Simulation summary

- the aqueous conversion of [Ru(C3H2O4)(H2O)4] (octahedral, singlet, ligand bound by 2 carboxyl O) to [Ru(C3H2O4)(H2O)5] (octahedral, singlet, ligand bound by 1 carboxyl O), balanced by liquid water; ligand, in any protonation state: malonate: LC-ωPBE-D3(BJ)/SMD//B3LYP-D4 with no outer waters (remark: not checked against measurements) standard-state Gibbs free energy change (25 °C) 22.0 kJ/mol
- aqueous conversion of [In(HSO4)(H2O)5]²⁺ (octahedral, singlet, ligand bound by 1 sulfuryl O, protonated at sulfuryl O) to [In(HSO4)(H2O)6]²⁺ (capped trigonal prismatic, singlet, ligand bound by 1 sulfuryl O, protonated at sulfuryl O), balanced by liquid water; ligand, in any protonation state: sulfate: LC-ωPBE-D3(BJ)/SMD//B3LYP-D4 with no outer waters (remark: not checked against measurements) standard-state Gibbs free energy change (25 °C) 24.2 kJ/mol
- aqueous conversion of [Ba(H3SiO4)(H2O)7]⁺ (dodecahedral, singlet, ligand bound by 1 OH, protonated at O ×2 and coordinated O) to [Ba(H3SiO4)(H2O)6]⁺ (pentagonal bipyramidal, singlet, ligand bound by 1 O, protonated at O ×3), balanced by liquid water; ligand, in any protonation state: silicate: ωB97M-V/SMD//B3LYP-D4 with no outer waters (remark: not checked against measurements) standard-state Gibbs free energy change (25 °C) 6.5 kJ/mol
- aqueous conversion of [SiF3(OH)(H2O)] (trigonal bipyramidal, singlet) to [SiF3(OH)(H2O)2] (octahedral, singlet), atom balance closed with H2O(liq): LC-ωPBE-D3(BJ)/SMD//B3LYP-D4 with no outer waters (remark: not checked against measurements) standard-state Gibbs free energy change (25 °C) 22.8 kJ/mol